First-principles data

compound, symmetry, system, functional, remark, highest Γ-point phonon frequency [cm-1]
Ag2Au2SnSb, P4mm, -, GGA-PBEsol, without LO-TO splitting, 145
InNiF6, R-3, under uniaxial strain of -1.5% in the [0001] direction, r²SCAN, without LO-TO splitting, 601